| Formula | Functional | Unit-cell edge length a [Å] | Cell length c [Å] | Mass density [g/cm³] | avg. NN distance rNN [Å] | V–neighbour distance averaged over the 12 closest atoms [Å] | experimental value |
|---|---|---|---|---|---|---|---|
| AlB2-type VB2 | r²SCAN | 2.985 | 3.013 | 5.181 | 1.912 | 2.289 | a = 2.998, c = 3.055 Å (C32 (AlB2 type)), density 5.05 g/cm³ |